Simulation summary

## clean (111) surface of iridium, surface Ir atom (bonded to 9 Ir, and to N of the adsorbate; 0.1 Å above the adsorbate-free surface's top heavy atom) beside intact adsorbed N2O, coverage 0.98 × 10¹⁴ cm⁻²
RPBE ΔSCF on r2SCAN+rVV10 geometries results
remark: at best metastable, as a reacted form is lower
Ir 4f7/2 binding energy (referenced to the Fermi level, calibrated to one measured line): 60.76 eV
Ir 4f7/2 CLS relative to the substrate component: -0.04 eV